the (001) Al2NiLu surface in #63 (t_film = 10.2 Å) was studied in r²SCAN, where its nearest-neighbor distance averaged over all atoms equals 2.495 Å, its separation of the film's two opposite outermost atomic planes equals 9.283 Å and its minimum nearest-neighbour distance equals 2.394 Å.
Within HSE, a neutral Y vacancy (V_Y) (next to 2 As, 1 Ga and 3 Se) in GaY6As2Se3 in #12 (36-site supercell) is found to have a density of states within about 0.4 eV of the Fermi energy of 0.223 states/eV per atom.
Within r2SCAN+rVV10, Pb replacing In (Pb_In) (next to 4 As) in Al5In2P2As5 in #8 (substituted fraction x = 1/6) is found to have an energy of substitution of 1.68 eV.
Hg2Zn3S3Te2 in Cm was studied in HSE, where its E_form equals -0.53 eV atom⁻¹.
the (100) IrBa2O4 surface in #139 (t_film = 4.0 Å) was studied in DFT-LDA (remark: doubtful: it includes the strain energy of another functional's geometry), where its surface energy equals 1.10 J m-2.
Within GGA-PBEsol, the (010) surface of ScGa2N3 in Cmc21 (8.6 Å film) is found to have an E_vac − E_CBM of 3.53 eV.
The (110) surface of MgTl2Cl4 in C2/m (10.8 Å film) was studied in HISS, where its E_vac − E_CBM equals 2.23 eV.
Within MACE-MPA-0 (machine-learned potential), Cu7Pt2Co3 in #10 is found to have a bulk modulus K of 161 GPa.
CaSr5 in #189 was studied in r²SCAN, where its second-order elastic constant C33 equals 31.66 GPa, its second-order elastic constant C44 equals 5.87 GPa, its Poisson's ratio from the Hill-averaged bulk and shear moduli equals 0.273, its aggregate compressional wave velocity V_P equals 2.996 km s⁻¹, its polycrystalline transverse sound velocity equals 1.673 km s⁻¹ and its θ_D from elastic constants equals 146.3 K.
A (100) thin film of SnLaMg2Ge (~9 Å thick, outermost Mg replaced by In) was studied in GGA-PBEsol, where its nearest-neighbor distance averaged over all atoms equals 2.822 Å, its distance between the outermost atomic planes equals 7.334 Å and its minimum distance d_min from a substitution site to any atom in the rest of the slab equals 2.920 Å.
Within WC, the (010) surface of LaYCo2 in Amm2 (10.0 Å film) (remark: doubtful: it includes the strain energy of another functional's geometry) is found to have a surface energy of 1.60 J m-2.
Within r²SCAN, Ni replacing As (Ni_As) (site 1 of 3) in Mo4As3P in #6 (substituted fraction x = 1/12) is found to have a cell length a of 5.922 Å, a cell length b of 3.336 Å, a unit-cell parameter c of 6.361 Å, an average distance from the dopant site to its 8 nearest neighbors of 2.590 Å and a relative change in volume per atom of -0.817 %.